Calculated properties

Formula	Space group	Method	Result
Pd2PtBi	Pmma	r²SCAN	average net Bader charge per Pd atom -0.16 e; average net Bader charge per Pt atom -0.46 e; average net Bader charge per Bi atom 0.79 e
LaYScTe₃	P2₁/m, no. 11	r²SCAN+rVV10	first-neighbor distance r(Sc–Te) 2.89 Å; first-neighbor distance r(Y–Te) 3.07 Å; first-neighbor distance r(La–Te) 3.26 Å
Fe3Co	P4/nmm	r²SCAN	slope of ln(magnetic moment) vs. ln(volume) 0.51; bulk modulus of elasticity 187 GPa
(H₃O)CdCl₃	Pnma, no. 62	r²SCAN+rVV10 shifted to the HSE06 gap	RI at 589 nm (along a) 1.76; b-axis refractive index at 589 nm 1.78; n_c(589 nm) 1.75